1. a Si dangling bond (backed by three O) with added S near the interface of SiO2 on Si0.75Ge0.25(001) strained to Si, 3.6 Å into the amorphous SiO2 from interface 2: TASK (remark: one site in one model; one charge is only metastable; a lower structure may be missing; the same calculation in HSE06 missed its lab check) Fermi level position above the Si$_{0.75}$Ge$_{0.25}$ VBM where the stable charge state changes between 0 and -1 -0.51 eV
2. Ni on Si's site near the interface of pseudomorphic Si0.75Ge0.25 on Si(001), Δz = 1.9 Å into Si from interface 1, site with coordination 4 (all Si): HSE06 (remark: one site in one model; one charge is only metastable) Fermi level position above the Si$_{0.75}$Ge$_{0.25}$ VBM where the stable charge state changes between +2 and +1 -0.34 eV, depth of the (+2/+1) level below the Si$_{0.75}$Ge$_{0.25}$ conduction band minimum 1.25 eV, +2/+1 trap level above the silicon valence band edge -0.07 eV, thermodynamic transition level (+2/+1), energy below the conduction band minimum of Si 1.20 eV, Fermi level position above the Si$_{0.75}$Ge$_{0.25}$ VBM where the stable charge state changes between +1 and 0 -0.17 eV, depth of the (+1/0) level below the Si$_{0.75}$Ge$_{0.25}$ conduction band minimum 1.08 eV
3. interstitial H atom close to the interface of HfO$_2$/SiO$_2$ with Si$_{0.75}$Ge$_{0.25}$(001) pseudomorphically strained to Si, 0.3 Å into the amorphous SiO2 from interface 4, the lower (001) face of Si0.75Ge0.25 against SiO2, bonded to 1 O at charge +1, bonded to 1 Si at charge -1: HISS (remark: one site in one model; one charge is only metastable; its rebonding leaves an atom further out short of a bond; not converged with the cell's size; its depth differs with its charge; the same calculation in HSE06 missed its lab check) Fermi level position above the Si$_{0.75}$Ge$_{0.25}$ VBM where the stable charge state changes between 0 and -1 -0.59 eV